Simulation summary

Formula  Functional  Remark  Result
MoCl4 adsorbed on Mo(110)  rev-vdW-DF2  some starts fell apart, so it may be short-lived  d_min(Mo_ads-Mo_surf) 2.46 Å; smallest bond length between Cl of the adsorbate and Mo of the surface 2.50 Å; longest Mo-Cl bond length in the adsorbate 2.61 Å
Mo(N(CH3)2)4(NH2) adsorbed on Mo/N-terminated β-Mo2N(001)  rev-vdW-DF2  -  d_min(Mo_ads-Mo_surf) 2.81 Å; smallest bond length between N of the adsorbate and Mo of the surface 2.13 Å; longest Mo-N bond length in the adsorbate 2.54 Å; longest C-N bond length in the adsorbate 1.48 Å